Calculated properties

Crystal & Case & Functional & Remark & Shortest S-Ni distance [Å] & Shortest S-Si distance [Å] & Bader charge of the S solute [e] & Expansion normal to the boundary, relative to the clean one [Å] \\
\hline
S on the Si site at the (101) twin boundary in MnP-type NiSi & 1.98 solutes per nm² of boundary & r²SCAN & a lower structure may exist & 2.16 & 2.73 & -0.67 & 0.05 \\